Simulation summary

MnFeAs (No. 216), (1 1 0) surface, 5.7 Å film by PBEsol (remark: doubtful) => average DOS within approximately ±0.2 eV of the Fermi level 0.904 states/eV per atom, spin polarisation near the Fermi level 46.71 %, maximum spin magnetic moment on a single atom 2.811 Bohr magnetons
MgGa2, film, in (0001) orientation,, about 10 Å thick, with Sn for the outermost Ga by rVV10 => average DOS within approximately ±0.2 eV of the Fermi level 0.414 states/eV per atom
Zr2SSeTe2 (Pm), sheet, 1 layer by LDA => average DOS within approximately ±0.2 eV of the Fermi level 0.208 states/eV per atom
V2TaNb2C5 (No. 12), (1 1 0) surface, 11.6 Å film by r2SCAN+rVV10 => average DOS within approximately ±0.2 eV of the Fermi level 0.407 states/eV per atom
NbVC (C2/m), (010) surface, 6.0 Å film by r2SCAN => average DOS within approximately ±0.2 eV of the Fermi level 0.707 states/eV per atom
SrNiIn4 (No. 63), (1 1 0) surface, 8.6 Å film by SOGGA => average DOS within approximately ±0.2 eV of the Fermi level 0.662 states/eV per atom
IrCu3Al6, film, in (11-20) orientation,, about 8 Å thick, with Ti for the outermost Al by PBEsol => average DOS within approximately ±0.2 eV of the Fermi level 0.879 states/eV per atom, spin polarisation near the Fermi level 3.10 %, maximum spin magnetic moment on a single atom 0.478 Bohr magnetons
BaLa4 (No. 139), (1 0 1) surface, 7.3 Å film by r2SCAN+SOC => average DOS within approximately ±0.2 eV of the Fermi level 1.686 states/eV per atom
La8Zn (No. 139) by EV93 => average DOS within approximately ±0.2 eV of the Fermi level 1.522 states/eV per atom
MoCo3Si5 (No. 156) by HSE06 => average DOS within approximately ±0.2 eV of the Fermi level 0.157 states/eV per atom
Au2GeBi2 (P-1), (110) surface, 7.7 Å film by HSE12s => average DOS within approximately ±0.2 eV of the Fermi level 0.328 states/eV per atom
Rh2ZnIn2 (No. 127), (1 0 0) surface, 6.5 Å film by r2SCAN+SOC => average DOS within approximately ±0.2 eV of the Fermi level 0.762 states/eV per atom
Ti4Ru (R-3m), (11-20) surface, 8.8 Å film by HSE06 => average DOS within approximately ±0.2 eV of the Fermi level 0.685 states/eV per atom
Sc2AsSe (No. 166), (11-20) surface, 5.7 Å film by r2SCAN => average DOS within approximately ±0.2 eV of the Fermi level 0.445 states/eV per atom
MoNi5 (No. 189), (10-10) surface, 15.1 Å film by HSE06 => average DOS within approximately ±0.2 eV of the Fermi level 0.616 states/eV per atom
HfTiN2 (P63/mmc), (11-20) surface, 4.6 Å film by HSE12 => average DOS within approximately ±0.2 eV of the Fermi level 0.281 states/eV per atom
Ru2PtCuAl2 (Cmmm) by HISS+SOC => average DOS within approximately ±0.2 eV of the Fermi level 0.458 states/eV per atom
Cu3In (No. 194), (0001) surface, 8.6 Å film by MS-PBEl => average DOS within approximately ±0.2 eV of the Fermi level 0.377 states/eV per atom
HfSb2 (I4/mcm), (101) surface, 9.0 Å film by optB88-vdW => average DOS within approximately ±0.2 eV of the Fermi level 0.398 states/eV per atom
TaPt2Se3Te3 (Cm), (010) surface, 5.8 Å film by HSE06 => average DOS within approximately ±0.2 eV of the Fermi level 0.229 states/eV per atom
CoTi2S4 (No. 12), (0 0 1) surface, 5.1 Å film by PBEsol => average DOS within approximately ±0.2 eV of the Fermi level 0.458 states/eV per atom
Sc6Ru5Co (No. 71), (0 0 1) surface, 6.7 Å film by PBEsol => average DOS within approximately ±0.2 eV of the Fermi level 1.177 states/eV per atom
AuCu2Sn3 (R-3), (11-20) surface, 3.6 Å film by PBEsol => average DOS within approximately ±0.2 eV of the Fermi level 0.634 states/eV per atom
MgTiAu4 (No. 123) by r2SCAN+SOC => average DOS within approximately ±0.2 eV of the Fermi level 0.550 states/eV per atom